Benchmark for Sc4Mn4Si7 (I4/mmm)

Density: measured: 4.44 g/cm³ (Zr4Co4Ge7 type, X-ray density, X-ray diffraction) | calculated: r²SCAN 4.41 g/cm³